[HSE06 on r2SCAN geometries] In-Ga-O in the amorphous phase (In:Ga at. ratio 1:2), In atom (bonded to 5 O; 3.30 Å from the defect) at interstitial H (charge +1; as a hydroxyl; nearest metals Ga at 2.3 Å, In at 2.7 Å, Ga at 3.1 Å, In at 3.3 Å and Ga at 3.3 Å) (remark: such values missed their lab check, which had only other elements; a learned potential made the glass): quadrupole coupling constant C_Q of ¹¹⁵In = 249 MHz
[r2SCAN on HSE06 geometries] monoclinic hafnium dioxide, niobium–indium defect pair (Nb_Hf–In_Hf), charge -1, spin 1/2, about C1 symmetry, nucleus: Hf with 7 O at 2.05 to 2.25 Å, 3.3 Å from the atom with the most spin (remark: hardly checked against measurements for such a metal; the isotropic part lacks core polarization): ¹⁷⁷Hf Fermi contact hyperfine interaction = 9.21 MHz, ¹⁷⁷Hf anisotropic hyperfine parameter b (A∥ = a + 2b) = 0.21 MHz
[optB88-vdW//rev-vdW-DF2] reaction Rh(MeCp)(chd)* → Rh(chd)* + (MeCp)* on Rh(111) precovered with 1.3 (MeCp) per nm², 1.57 nm² cell, chd: 1,3-cyclohexadiene (remark: the same calculation in rev-vdW-DF2 missed its lab check on clean surfaces' barriers; the clean surface's value is doubtful; the saddle is mainly another motion than the bond's breaking): change in apparent activation energy relative to the clean surface, both measured from the gas phase = 0.54 eV
[r2SCAN+rVV10] clean (112̄0)-oriented AlN surface, reaction C3H8(g) → CH(CH3)2* + H* (dissociative adsorption; CH(CH3)2 goes to the Al atom and H to the N atom) at two bonded surface atoms (bare Al and bare N), calculated in a cell of 1.07 square nanometers: ZPE contribution to Ea (from the adsorbed state) = -0.13 eV, ZPE correction to the TS energy (relative to separated reactants) = -0.10 eV, zero-point energy correction to the adsorption energy before reaction = 0.02 eV, zero-point correction to the reaction energy from the separated reactants to the product = -0.02 eV
[r2SCAN on r2SCAN+rVV10 geometries] (101) facet of SiO₂ in the α-cristobalite phase capped with 4.9 OCH₃ per nm², Hf atom (bonded to 4 Cl, and to 2 O of the surface) of intact adsorbed HfCl4, coverage 0.61 × 10¹⁴ cm⁻²: Bader effective charge of hafnium in the ground state = 2.43 e, Bader charge on core-ionised Hf, counting the hole's positive charge = 2.44 e, Bader electron gain ΔN of the adsorbate in response to core ionization (overestimates the transferred charge) = 0.18
[r2SCAN+rVV10] a shorted capacitor of wurtzite Al0.67Sc0.33N (0001) between Ti-ended TiN(111) electrodes, 8 cation planes thick, ordered alloy with zigzag chains of the rarer cation, rock-salt TiN strained to fit the film, abrupt single-domain model, polarized from bottom to top, with one N vacancy in the layer of cation plane 5 from the bottom, one per 55 Å², neutral cell, planes counted from the interface that the polarization points away from (remark: not checked against measurements; the electrode is strained by up to 5.6%): defect-induced Δ(E_band − EF) in cation plane 7 = -0.36 eV, defect-induced Δ(E_band − EF) in cation plane 8 = -0.18 eV
[RPBE] Pd diffusion along the coincidence interface between Rh (111) and the Al-terminated (0001) face of α-Al₂O₃, 3:1 heterointerface supercell, azimuthal angle 30°, misfit strain of -2.2% and -2.2% accommodated in Al₂O₃ (remark: the same calculation in r2SCAN missed its lab check; an idealized interface; the cell's two interfaces act on each other across the thin layer): ΔE_sub of Pd relative to the most stable Pd state there = 0.00 eV, relative stability of the Pd_Rh–V_Rh pair (energy above the most stable Pd state there) = 0.78 eV
[ωB97M-V on a saddle from the learned potential OrbMol-v2] the gas-phase protolysis Co(CH2CHCH2)(CO)3 + HI → CoI(CO)3 + CH3CHCH2 (remark: not checked against measurements; DFT didn't confirm this saddle): transition-state electronic energy relative to the separated reactants, triplet path = 82.2 kJ mol⁻¹
[hybrid DFT (HSE06)] alpha-quartz germanium oxide (P3₁21, #152), yttrium–fluorine defect pair (Y_Ge–F_O), charge +1, spin 1/2, about C1 symmetry, nucleus: Ge with 4 O at 1.73 to 1.74 Å, 4.41 Å from the atom with the most spin (remark: the isotropic part lacks core polarization): ⁷³Ge isotropic HF parameter a = 0.78 MHz, uniaxial part (A∥ − A_iso)/2 of the Ge-73 hyperfine tensor = -0.02 MHz
[HSE06 ΔSCF on r2SCAN+rVV10 geometries] Ge(100)-(2×1), with one OH and one H on each dimer, and every OH on the same side of the row, surface Ge atom (bonded to O and 2 Ge, and to C of the adsorbate; 1.5 Å below the adsorbate-free surface's top heavy atom) beside reacted C2H4 (inserted into a surface Ge-Ge bond), coverage 0.78 per nm² (remark: a 3p hole stands in for the 3d one; other products may be lower): Ge 3d5/2 core-level binding energy (CLBE, from the surface's pre-adsorption vacuum level, aligned to one measured peak) = 34.60 eV, Ge 3d5/2 chemical shift referenced to the substrate's own Ge 3d5/2 line = 0.65 eV
[HSE06 on r2SCAN geometries] amorphous In-Ga-Zn oxide (In:Ga:Zn = 3:1:1), O atom (bonded to 2 In and 2 Zn; 2.36 Å from the defect) at an O vacancy holding one H (charge -1; as H on metal; the missing O was bonded to 2 In and 2 Zn; nearest metals Zn at 1.7 Å, In at 1.9 Å, Zn at 2.2 Å, In at 2.4 Å and Zn at 3.3 Å) (remark: such values missed their lab check; a learned potential made the glass; it may ionize in a larger cell; metals trap two of the electrons, and in HSE06 such forms are almost never as stable as charge +1): nuclear quadrupole coupling constant C_Q of ¹⁷O = 1.61 MHz
[RPBE//rev-vdW-DF2] C2H5 adsorbed on Ru(0001) precovered with 5.9 Cl per nm², 1.02 nm² cell (remark: the same calculation in rev-vdW-DF2 missed its lab check on clean surfaces): formation energy relative to CH₄(g) and H₂(g) = 2.06 eV, adsorption energy penalty vs. the clean surface (positive = weaker binding) = 0.43 eV
[RPBE//rev-vdW-DF2] (CH3)2NNH2 adsorbed on Mo(110) precovered with 5.3 Br per nm², 1.12 nm² cell (remark: the same calculation in rev-vdW-DF2 missed its lab check on clean surfaces): adsorption energy ΔE_ads (exothermic negative) = 0.33 eV, adsorption energy penalty vs. the clean surface (positive = weaker binding) = 0.95 eV
[r2SCAN on r2SCAN+rVV10 geometries] bare (010) surface of NiSi (space group Pnma, b < a and b < c), Cl atom (bonded to Ge) of intact adsorbed GeCl4, coverage 0.89 × 10¹⁴ cm⁻² (remark: the thin slab distorts; the surface is metastable, as it has a lower form; partly dissociated, with a bond stretched by over 18%; at best metastable, as a reacted form is lower; a charge-transfer final state, so the main line may lie higher): Bader charge on core-ionised Cl, counting the hole's positive charge = 0.06 e, Bader electron gain ΔN of the adsorbate in response to core ionization (overestimates the transferred charge) = 0.68
[r2SCAN+rVV10] antipolar orthorhombic (Pbca) HfO2 with In on 6.25% of the cation sites and compensating vacancies on 1.56% of the O sites, clamped to the polar phase's (001) plane at 0% biaxial strain, in its own lowest orientation, one quasi-random Hf30In2O63 cell: V/N_cation = 33.16 Å³, half the trace of the in-plane stress tensor (tensile positive) = 1.2 GPa
[TASK] indium substituting for aluminum near the interface of amorphous Al₂O₃ on amorphous InGa₃Zn₂O₈, within a-Al₂O₃, 1.3 Å beyond interface 2, first shell of 4 O (remark: one site in one model; shallow levels aren't counted): stable defect charge from VBM to CBM of amorphous InGa₃Zn₂O₈ = 0.00 e